Computed values

substrate-free Hf0.5Zr0.5O2 film 6 cation layers thick, cut parallel to the (010) plane of the monoclinic P21/c crystal, Hf and Zr in alternate planes, with 1 HCl taken up on each face per 27 Å² cell
functional: r2SCAN+rVV10
remark: not checked against measurements; sensitive to the arrangement of H
mean bond length of chlorine with 2 cation neighbours on the face of lower vacuum level E_vac: 2.59 Å
Bader charge averaged over Cl sites bound to 2 cations on the face of lower vacuum level: -0.66 e
mean bond length of oxygen with 2 cation neighbours on the face of lower vacuum level E_vac: 2.01 Å
Bader charge averaged over O sites bound to 2 cations on the face of lower vacuum level: -1.24 e
mean bond length of oxygen with 3 cation neighbours on the face of lower vacuum level E_vac: 2.13 Å
Bader charge averaged over O sites bound to 3 cations on the face of lower vacuum level: -1.31 e